First-principles data

P-adsorbed RhSi(011) (MnP-type, Si-terminated, axes b < a < c) (1.58 nm² cell) was studied in rev-vdW-DF2, where its work function Φ at 0.6 nm⁻² equals 4.89 eV, its Bader net charge per adsorbed species (mean) at 0.6/nm² equals -0.65 e, its work function Φ at 2.5 nm⁻² equals 5.01 eV, its Bader net charge per adsorbed species (mean) at 2.5/nm² equals -0.64 e, its work function Φ at 7.6 nm⁻² equals 5.14 eV and its Bader net charge per adsorbed species (mean) at 7.6/nm² equals -0.15 e.
Within rev-vdW-DF2, the NH3 adlayer on the Mo/N-terminated β-Mo2N(001) surface (1.08 nm² cell) (remark: at best metastable in rev-vdW-DF2) is found to have a work function Φ at 9.3 nm⁻² of 2.48 eV and a Bader net charge per adsorbed species (mean) at 9.3/nm² of -0.12 e.
Within r2SCAN, a free-standing (111) nanofilm (thickness 3.07 nm) of scandium trialuminide (Pm-3m, cubic) (13 atomic layers) (remark: this method missed its lab check on elements' work functions) is found to have a workfunction ϕ of 4.37 eV.
surface-bound AlF on the mixed Al/Co-terminated (110) plane of CoAl (0.91 nm² cell) was studied in rev-vdW-DF2 (remark: lies above a mixture of thinner and denser layers in rev-vdW-DF2; the program warned about an electronic state), where its work function Φ at 4.4 nm⁻² equals 4.31 eV and its Bader net charge per adsorbed species (mean) at 4.4/nm² equals 0.75 e.
A free-standing 0.68 nm thick (110) film of Ir (Fm-3m) (5 atomic layers, with 9.5 F atoms/nm² adsorbed in an ordered layer on the top face) was studied in PBEsol on rescaled r²SCAN geometries (remark: this method missed its lab check on elements' work functions), where its WF (avg. of top and bottom faces) equals 6.22 eV.
Within PBEsol on rescaled r²SCAN geometries, a free-standing (11-20) nanofilm (thickness 1.22 nm) of elemental ruthenium (P63/mmc, hexagonal) (9 atomic layers) (remark: this method missed its lab check on elements' work functions) is found to have a workfunction ϕ of 4.52 eV.
Within RPBE on rescaled r²SCAN geometries, a free-standing 0.83 nm diameter [100] nanowire of Rh (Fm-3m) (15 atoms per repeat) (remark: this method missed its lab check on elements' work functions) is found to have a workfunction ϕ of 4.36 eV.
Within r²SCAN+rVV10, an Ag adatom on suspended graphene with a double vacancy in which 4 of the edge carbons are substituted by N (where it lands, in a periodic sheet of 70 atoms) is found to have a work function of the atom-bearing side of 3.97 eV.
surface-bound CH3O on the mixed Al/Ir-terminated (110) plane of IrAl (1.02 nm² cell) was studied in rev-vdW-DF2 (remark: the surface itself rearranges), where its work function Φ at 6.8 nm⁻² equals 3.30 eV, its Bader net charge per adsorbed species (mean) at 6.8/nm² equals -0.81 e, its work function Φ at 7.8 nm⁻² equals 2.99 eV, its Bader net charge per adsorbed species (mean) at 7.8/nm² equals -0.81 e, its work function Φ at 8.8 nm⁻² equals 3.35 eV and its Bader net charge per adsorbed species (mean) at 8.8/nm² equals -0.82 e.
initially bare NiSi(010), in the setting Pnma, whose b is the shortest axis, after adsorbing 10.6 Cl per nm² (1.13 nm² cell) was studied in r²SCAN+rVV10 (remark: a rebuilt layer, which a real surface needn't reach; the starting surface has a lower form), where its vacuum level relative to the Fermi level equals 5.38 eV and its ΔΦ relative to the unmodified surface equals 0.60 eV.
an adlayer of atomic H on Ru/Si-terminated CsCl-type RuSi(110) (0.97 nm² cell) was studied in rev-vdW-DF2, where its work function Φ at 8.2 nm⁻² equals 5.39 eV, its Bader net charge per adsorbed species (mean) at 8.2/nm² equals -0.14 e, its work function Φ at 10.3 nm⁻² equals 5.34 eV, its Bader net charge per adsorbed species (mean) at 10.3/nm² equals -0.14 e, its work function Φ at 12.3 nm⁻² equals 5.13 eV and its Bader net charge per adsorbed species (mean) at 12.3/nm² equals -0.14 e.
Within rev-vdW-DF2, the molybdenum (321) surface with adsorbed HCOO (1.11 nm² cell) is found to have a work function Φ at 5.4 nm⁻² of 3.48 eV, a Bader net charge per adsorbed species (mean) at 5.4/nm² of -0.69 e, a work function Φ at 8.1 nm⁻² of 4.30 eV, a Bader net charge per adsorbed species (mean) at 8.1/nm² of -0.74 e, a work function Φ at 9.0 nm⁻² of 4.30 eV and a Bader net charge per adsorbed species (mean) at 9.0/nm² of -0.68 e.
an adlayer of SiH on Ni(111) (0.85 nm² cell) was studied in rev-vdW-DF2 (remark: at best metastable in rev-vdW-DF2), where its work function Φ at 15.3 nm⁻² equals 4.46 eV and its Bader net charge per adsorbed species (mean) at 15.3/nm² equals 0.25 e.
Within r²SCAN+rVV10, Nb lattice-matched in-plane to an Al(100) substrate (2 monolayers) is found to have a vacuum level relative to the Fermi level of 4.73 eV, a shortest distance between the first layer and substrate Al atoms of 2.87 Å, a surface-layer spin moment per atom, magnitude, from Hirshfeld analysis of 0.00 μ_B and a surface d-band center vs. EF, top layer of 0.86 eV.
pseudomorphic Pd on Ir(110) (2 monolayers) was studied in r²SCAN+rVV10, where its vacuum level relative to the Fermi level equals 4.68 eV, its shortest distance between the first layer and substrate Ir atoms equals 2.73 Å, its average Bader charge of the first-layer atoms equals 0.01 e, its surface-layer spin moment per atom, magnitude, from Hirshfeld analysis equals 0.00 μ_B and its surface d-band center vs. EF, top layer equals -1.90 eV.
Within RPBE//r²SCAN+rVV10, initially bare Cu(110), after adsorbing 2.8 Br per nm² (0.72 nm² cell) (remark: r2SCAN+rVV10 missed its lab check on level shifts) is found to have a vacuum level relative to the Fermi level of 4.97 eV and a ΔΦ relative to the unmodified surface of 0.68 eV.
Within PBEsol on rescaled r²SCAN geometries, a free-standing (100) nanofilm (thickness 0.8 nm) of copper dialuminide (I4/mcm, tetragonal) (8 atomic layers, both faces Al-terminated and cut 1.09 Å above the next Al layer, with 3.5 F atoms/nm² adsorbed in an ordered layer on the top face) (remark: this method missed its lab check on elements' work functions) is found to have a WF (avg. of top and bottom faces) of 4.98 eV.
A free-standing [2-1-10] NW (diameter 0.63 nm) of osmium (P63/mmc, hexagonal) (6 atoms per repeat) was studied in PBEsol on rescaled r²SCAN geometries (remark: this method missed its lab check on elements' work functions), where its workfunction ϕ equals 4.88 eV.
Within r²SCAN on rescaled PBEsol geometries, a free-standing 1 nm thick (111) film of Co (Fm-3m) (5 atomic layers) (remark: this method missed its lab check on elements' work functions) is found to have a workfunction ϕ of 5.08 eV.
the CHC(ads) layer on hex-MoSi2(10-11) (Si-term.) (1.07 nm² cell) was studied in rev-vdW-DF2 (remark: the surface itself rearranges), where its work function Φ at 8.4 nm⁻² equals 3.77 eV, its Bader net charge per adsorbed species (mean) at 8.4/nm² equals -1.69 e, its work function Φ at 9.4 nm⁻² equals 3.41 eV, its Bader net charge per adsorbed species (mean) at 9.4/nm² equals -1.65 e, its work function Φ at 12.2 nm⁻² equals 3.45 eV and its Bader net charge per adsorbed species (mean) at 12.2/nm² equals -1.51 e.
the clean Pt(111) surface (1.07 nm² cell) was studied in r²SCAN+rVV10 (remark: its electronic state is in doubt), where its electronic work function (eWF) equals 5.82 eV.
pseudomorphic Ag on Pd(110) (1 monolayer) was studied in r²SCAN+rVV10 (remark: the slab's magnetism may be an artefact), where its vacuum level relative to the Fermi level equals 4.45 eV, its shortest distance between the first layer and substrate Pd atoms equals 2.78 Å, its average Bader charge of the first-layer atoms equals 0.09 e, its surface-layer spin moment per atom, magnitude, from Hirshfeld analysis equals 0.01 μ_B and its surface d-band center vs. EF, top layer equals -3.75 eV.
A free-standing [111] NW (diameter 1.09 nm) of AlPt (P213, cubic) (54 atoms per repeat, as Al27Pt27) was studied in RPBE on rescaled r²SCAN geometries (remark: this method missed its lab check on elements' work functions; partly reconstructed from the ideal cut), where its workfunction ϕ equals 4.32 eV.
A free-standing [10-10] NW (diameter 0.65 nm) of tungsten monocarbide (P-6m2, hexagonal) (16 atoms per repeat, as W8C8) was studied in RPBE on rescaled r²SCAN geometries (remark: this method missed its lab check on elements' work functions; counted from a Fermi level inside its gap), where its workfunction ϕ equals 4.28 eV.
Within PBEsol on rescaled r²SCAN geometries, a free-standing 2.95 nm thick (110) film of RhAl (Pm-3m) (14 atomic layers) (remark: this method missed its lab check on elements' work functions) is found to have a workfunction ϕ of 4.98 eV.
a layer of adsorbed NO on aluminum-terminated Al3Ta (110) (1.4 nm² cell) was studied in rev-vdW-DF2, where its work function Φ at 0.7 nm⁻² equals 4.36 eV.
Within PBEsol on rescaled r²SCAN geometries, a free-standing (100) nanofilm (thickness 0.85 nm) of titanium(III) nitride (Fm-3m, cubic) (4 atomic layers) (remark: this method missed its lab check on elements' work functions) is found to have a workfunction ϕ of 2.83 eV.
Al lattice-matched in-plane to an Au(100) substrate (3 monolayers) was studied in r²SCAN+rVV10, where its vacuum level relative to the Fermi level equals 4.53 eV, its shortest distance between the first layer and substrate Au atoms equals 2.71 Å, its average Bader charge of the first-layer atoms equals 0.94 e and its surface-layer spin moment per atom, magnitude, from Hirshfeld analysis equals 0.00 μ_B.
Within r²SCAN+rVV10, one In atom on free-standing monolayer graphene with a pore from four removed atoms (one C and its three nearest neighbours) edged by 6 atoms each bearing one H (where it lands, in a periodic sheet of 74 atoms) is found to have a work function of the atom-bearing side of 4.10 eV.
Within rev-vdW-DF2, Cl-covered RuAl(110) surface with Al/Ru termination (atomic Cl adlayer) (1.01 nm² cell) is found to have a work function Φ at 1.0 nm⁻² of 4.98 eV, a Bader net charge per adsorbed species (mean) at 1.0/nm² of -0.62 e, a work function Φ at 3.0 nm⁻² of 4.97 eV, a Bader net charge per adsorbed species (mean) at 3.0/nm² of -0.61 e, a work function Φ at 4.9 nm⁻² of 5.09 eV and a Bader net charge per adsorbed species (mean) at 4.9/nm² of -0.62 e.
Within rev-vdW-DF2, an adlayer of PF3 on Si-terminated PtSi(011) (axes b < a < c) (1.58 nm² cell) is found to have a work function Φ at 0.6 nm⁻² of 5.03 eV, a Bader net charge per adsorbed species (mean) at 0.6/nm² of 0.10 e, a work function Φ at 5.1 nm⁻² of 5.63 eV and a Bader net charge per adsorbed species (mean) at 5.1/nm² of -0.05 e.
the oxygen adatom layer on (010)-oriented ScSi with Sc/Si surface termination (axes chosen so that c < a < b) (1.16 nm² cell) was studied in rev-vdW-DF2 (remark: the surface itself rearranges; at best metastable in rev-vdW-DF2; the program warned about an electronic state; may be far too high, as forms that rebuild the surface were set aside), where its work function Φ at 16.3 nm⁻² equals 4.00 eV and its Bader net charge per adsorbed species (mean) at 16.3/nm² equals -1.48 e.